Calculated properties

According to HSE06 ΔSCF on r²SCAN geometries, a Zn atom (neighbours O at 1.89, 1.93, 1.94 and 2.19 Å; nearest metal Ga at 2.77 Å; 2.83 Å from the defect) at an O vacancy (charge +2; the missing O was bonded to 1 In, 2 Ga and 1 Zn; nearest metals Ga at 2.1 Å, Ga at 2.2 Å, In at 2.5 Å, Zn at 2.8 Å and Ga at 3.7 Å) in a-InGaZnO4 at a low density of 5.53 g/cm³ (remark: not checked against measurements; a learned potential made the glass; without the cell's charged background, about 0.2 eV higher per unit of positive charge) has an EB(Zn 2p) − ⟨EB(Zn 2p, defect-free film)⟩ of 0.65 eV.